sX-LDA predicts that Be6SeS5 (P31m) has a mh* (harmonic average over directions) of 0.645 m₀.
HSE12 predicts that ordered Cd0.75Hg0.25Se (Amm2) has a mh* (harmonic average over directions) of 0.222 m₀.
r2SCAN+D3(BJ)-ATM predicts that a sheet of ZrSe2 (R-3m) (2 layers) has a mh* (harmonic average over directions) of 0.203 m₀.
DFT-HSE06 predicts that ordered AuIn0.5Al0.5Te2 (I-42m) has a mh* (harmonic average over directions) of 0.092 m₀.
DFT-PBEsol gives FrCdP (P4/nmm) (remark: doubtful: the gap is so narrow that the bands may be inverted) a mh* (harmonic average over directions) of 0.496 m₀.
rSCAN gives ordered BeSiAs1.5P0.5 (Pm) (remark: doubtful) a mh* (harmonic average over directions) of 0.430 m₀.
TM gives CaTl2I4 (C2/m) a mh* (harmonic average over directions) of 0.534 m₀.
DFT-r2SCAN predicts that CsMgTlTe2 (C2/m) has a mh* (harmonic average over directions) of 3.266 m₀.
HSE06+D3(BJ) predicts that HfS2 (C2/m) has a mh* (harmonic average over directions) of 0.662 m₀.
DFT (LDA) predicts that a free-standing 2D crystal of InGeTe3 (P-31m) (4 layers) (remark: doubtful) has a mh* (harmonic average over directions) of 0.306 m₀.
DFT-r2SCAN gives ordered Cd0.6Zn0.4Te (Cm) a mh* (harmonic average over directions) of 0.237 m₀, a Voigt–Reuss–Hill shear modulus of 17.54 GPa, an aggregate Young's modulus Y (VRH) of 46.39 GPa, a VRH Poisson's ratio of 0.322, a polycrystalline longitudinal elastic wave velocity vl of 3.437 km/s and a polycrystalline shear wave velocity of 1.760 km/s.
r2SCAN+D3(BJ) predicts that a free-standing 2D crystal of ScSeCl (Pmmn) (1 layer) has a mh* (harmonic average over directions) of 0.366 m₀.
DFT (LDA) predicts that CaZnAsCl (R-3m) has a mh* (harmonic average over directions) of 0.301 m₀, a Voigt–Reuss–Hill shear modulus of 25.76 GPa, an aggregate Young's modulus Y (VRH) of 64.95 GPa, an elastic tensor component C11 of 104.7 GPa and an elastic tensor component C12 of 37.25 GPa.
DFT-PBEsol predicts that ordered Cs0.25Rb0.75AuO (Imm2) (remark: doubtful) has a mh* (harmonic average over directions) of 4.463 m₀.
BEEF-vdW predicts that CdZn3STe3 (Amm2) has a mh* (harmonic average over directions) of 0.187 m₀, a Voigt–Reuss–Hill shear modulus of 19.40 GPa, an aggregate Young's modulus Y (VRH) of 50.45 GPa, a largest normal-mode wavenumber at the simulation cell's Brillouin-zone center of 241.7 cm⁻¹, a VRH Poisson's ratio of 0.300 and a polycrystalline longitudinal elastic wave velocity vl of 3.638 km/s.
DFT (LDA) gives ordered MoS0.5SeTe0.5 (C2/m) a mh* (harmonic average over directions) of 1.349 m₀.
DFT-r2SCAN gives Ba2Hf2ZrO8 (C2/m) (remark: doubtful) a mh* (harmonic average over directions) of 3.122 m₀.
DFT (LDA) gives Ca2Pb3As3O12Br (P63/m) a mh* (harmonic average over directions) of 1.192 m₀.
r2SCAN+rVV10 predicts that a sheet of ScOCl (Pmmn) (2 layers) (remark: doubtful) has a mh* (harmonic average over directions) of 0.733 m₀.
SCAN+rVV10 gives CsAgS3 (C2/c) a mh* (harmonic average over directions) of 1.816 m₀.
DFT-HSE06 gives AgZn2AlSe4 (Fmm2) a mh* (harmonic average over directions) of 0.414 m₀.
SOGGA gives CdZn4S5 (Imm2) a mh* (harmonic average over directions) of 0.387 m₀.
r2SCAN+D3(BJ) gives ordered Hf0.5Ti0.5PtSe4 (C2) a mh* (harmonic average over directions) of 0.619 m₀.
LMBJ predicts that Zn3SnSi2O9 (C2) (remark: doubtful) has a mh* (harmonic average over directions) of 2.362 m₀.
r2SCAN+D3(BJ)-ATM predicts that a sheet of Cu2HfSe3 (P21/m) (1 layer) has a mh* (harmonic average over directions) of 0.556 m₀.
DFT-r2SCAN gives In8Al4P6Sb3As3 (Cm) a mh* (harmonic average over directions) of 0.154 m₀ and a mixing energy relative to In4Al2P3As3 and In4Al2P3Sb3 in the P3m1 structure of 4.128 meV per atom.
DFT-r2SCAN gives Ge2SeO3 (P21) (remark: doubtful) a mh* (harmonic average over directions) of 3.128 m₀.
mBEEF gives FrK2NbO4 (I-42m) (remark: doubtful) a mh* (harmonic average over directions) of 3.356 m₀.
DFT-r2SCAN predicts that Sr2MgS2I2 (I4/mmm) has a mh* (harmonic average over directions) of 0.763 m₀, a Voigt–Reuss–Hill shear modulus of 19.82 GPa, an aggregate Young's modulus Y (VRH) of 50.53 GPa, an elastic tensor component C11 of 77.37 GPa, an elastic tensor component C12 of 30.39 GPa and an elastic tensor component C13 of 19.33 GPa.
DFT-HSE06 gives BiGaO3 (Cm) a mh* (harmonic average over directions) of 0.961 m₀.
DFT-r2SCAN predicts that ordered LiAlSe0.5S1.5 (C2) (remark: doubtful) has a mh* (harmonic average over directions) of 0.772 m₀.
DFT (LDA) predicts that ZrGeO4 (P4/nbm) (remark: doubtful) has a mh* (harmonic average over directions) of 2.025 m₀.